First-principles data

Task: estimate the r2SCAN+rVV10 result for a surface Ir atom (bonded to 9 Ir, and to Ru of the adsorbate; 0.1 Å above the adsorbate-free surface's top heavy atom; one of 3 alike) beside the adsorbed product of the step RuCp2 → Ru(C5H5)* + C5H5* on bare Ir(111) surface (coverage = 0.98/nm2) (remark: the product may have lower forms).
Answer: smallest bond length d(Ir–Ir) 2.63 Å, largest bonded Ir–Ir distance 2.88 Å and Ir–Ru(ads) bond length 2.50 Å